cubic Mo3Al (space group Pm-3n), P bound to the Mo vacancy, 11 Mo and 1 Al around P, with one Al hop giving V_Al + Al_Mo
functional: DFT-r2SCAN
minimum P-Mo distance: 2.69 angstrom
minimum P-Al distance: 2.82 angstrom
distance from P to the nearest ideal Al lattice site (vacant): 0.03 angstrom